Simulation summary

When Zr-site Mn (MnZr) in WC-type zirconium monotelluride (1 in every 18 substituted) is calculated with BLYP (remark: doubtful: it includes the strain energy of another functional's geometry), the ΔE_sub is 1.91 eV.
We ran EAM (force field) on Fe2Ti5Ta in P-4m2, No. 115 and found that its bulk modulus is 135 GPa.
When Br-site Se (SeBr) in ZrIBr2 in Cmcm, No. 63 (1 in every 16 substituted) is calculated with r²SCAN+D3(BJ), the ΔE_sub is 0.24 eV.
When S substituting for I in MgH4O2I2 in C2/m (1 in 6) is calculated with BEEF-vdW, the total magnetic moment per cell is 1 μ_B and the largest on-site spin moment is 0.527 μ_B.
We ran DFT-HSE06 on Si-site Ni (NiSi) (site 4 of 6) in Co3Ru5Ge2Si6 in P4mm, No. 99 (with 16.7% nickel) and found that its electronic density of states near the Fermi level (within about 0.4 eV) is 0.181 states/eV per atom, its spin polarization around the Fermi energy is 8.33 % and its largest on-site spin moment is 1.913 μ_B.
We ran DFT-HSE06 on Bi6As2SbS11 in Cm, No. 8 (pair arrangement: intermediate) and found that its calculated widest DOS gap near the Fermi level EF is 1.038 eV and its calculated electronic gap between occupied and empty levels is 1.038 eV.
When Mg-site Bi (BiMg) in Zn2MgSe2Te in Imm2, No. 44 (1 in every 5 substituted) is calculated with r²SCAN+rVV10 (remark: doubtful), the calculated widest DOS gap near the Fermi level EF is 0.850 eV.
We ran DFT-r2SCAN on a neutral Sr vacancy defect (VSr) in AlTiSr2O6 in Fm-3m, No. 225 (40-atom supercell, referenced to the pure elements) and found that its energy of formation is 10.04 eV.